trigonal PbGe<sub>3</sub>Si<sub>8</sub> (P3m1, No. 156)
functional: PBEsol
remark: without LO-TO splitting
highest zone-center phonon: 469 cm-1

orthorhombic Co<sub>4</sub>Ni (Immm, No. 71), ε<sub>biax</sub> = -1.2% in the (100) plane
functional: r2SCAN
calculated band gap: 0.00 eV

tetragonal Lu<sub>2</sub>RhNi (P4/mmm, No. 123)
functional: r2SCAN
volume: 18.1 Å³/atom

rhombohedral CdGa<sub>4</sub>As<sub>4</sub>Se (R3m, No. 160)
functional: M08-SO
calculated band gap: 2.65 eV